Computed values

An O atom (bonded to 2 In and 1 Ga; 3.63 Å from the defect) at an O vacancy (charge +2; the missing O was bonded to 2 In and 1 Zn; nearest metals In at 2.5 Å, Zn at 2.6 Å, In at 2.7 Å, Ga at 3.3 Å and Ga at 3.6 Å) in amorphous InGaZnO4 of low density (4.75 g/cm³) was studied in HSE06 on r²SCAN geometries (remark: such values missed their lab check; a learned potential made the glass; the structure isn't a minimum in HSE06; includes a lasting rearrangement of the glass), where its ¹⁷O QCC (C_Q) equals -6.07 MHz.